clean (110) surface of tantalum, reacted H2O2 (split into 2 × OH (on Ta)), coverage 0.81 per nm²; r²SCAN on r²SCAN+rVV10 geometries (remark: other products may be lower); adsorbate-modified work function 4.14 eV
clean (0001) surface of ruthenium, intact adsorbed Hf(OEt)4, coverage 0.63 per nm²; r²SCAN on r²SCAN+rVV10 geometries; adsorbate-modified work function 3.94 eV